First-principles data

Ba10As5ClBr4 [R-3m] was studied in PET-OMat-S (machine-learned potential), where its bulk modulus equals 23 GPa.